HSE06 predicts that CuAgNb$_{2}$O$_{6}$ (space group P2$_{1}$, #4) (remark: doubtful: it includes the strain energy of another functional's geometry) has an energy of mixing ΔE$_{mix}$ (reference states: CuNbO$_{3}$ and AgNbO$_{3}$, both in space group P21/c) of 21.92 meV per atom.